Cu1 Li1 O9 P3 (P2_12_12_1) | r2SCAN | E_f -2.16 eV/atom
Fe4 In1 Y1 (F-43m) | r2SCAN | E_f -0.03 eV/atom